Simulation summary

When the Bi_Hf defect in trigonal Ba3Hf2ZrO9 [P-3m1] (on 1 of 6 sublattice sites) is calculated with PBEsol, the substitution energy E_sub is 8.5 eV.
When the Ge_In defect (site 2 of 3) in monoclinic In3GaAl2As6 [Cm] (on 1 of 9 sublattice sites) is calculated with r2SCAN, the substitution energy E_sub is 1.5 eV.
We ran PBEsol on the hexagonal Pd3In(0001) surface [P63/mmc] (thickness t = 11.3 Å) and found that its workfunction is 4.9 eV.
When ZrSc2Pt3Zn3 [Amm2] is calculated with LDA, the ΔE_f is -0.9 eV atom⁻¹.